First-principles data

Calculations on InAlAsP (space group P3m1) with DFT-PBE yield a formation enthalpy of -0.35 eV per atom.